Calculated properties

| Formula | Space group | System | Theory | Remark | Net spin on all the Ga atoms [electrons] | Net spin on all the In atoms [electrons] | Net spin on all the N atoms [electrons] | Net spin on all the O atoms [electrons] | Net spin on all the Zn atoms [electrons] |
|---|---|---|---|---|---|---|---|---|---|
| InGaZnO4 | P2/m | N in an interstitial position (N_i), Ga and Zn ordered in rows, charge +1, spin 1, about Cs symmetry | PBEsol on HSE06 geometries | this charge is never the stable one | 0.01 | 0.08 | 1.09 | 0.81 | 0.01 |